ZnScInTe3 (Pnma) / r²SCAN+rVV10 / average partial charge on zinc by Bader partitioning: 0.53 e / average partial charge on scandium by Bader partitioning: 1.68 e / average partial charge on indium by Bader partitioning: 0.59 e / average partial charge on tellurium by Bader partitioning: -0.93 e
Pd6AgZn2 (Fmmm) / r2SCAN / average partial charge on palladium by Bader partitioning: -0.19 e / average partial charge on silver by Bader partitioning: 0.06 e / average partial charge on zinc by Bader partitioning: 0.54 e
InTaOI4 (C2) / r²SCAN+rVV10 / average partial charge on indium by Bader partitioning: 0.69 e / average partial charge on tantalum by Bader partitioning: 2.33 e / average partial charge on oxygen by Bader partitioning: -1.19 e / average partial charge on iodine by Bader partitioning: -0.46 e
PbPaF7 (P21/m) / r2SCAN / average partial charge on lead by Bader partitioning: 1.70 e / average partial charge on protactinium by Bader partitioning: 3.30 e / average partial charge on fluorine by Bader partitioning: -0.71 e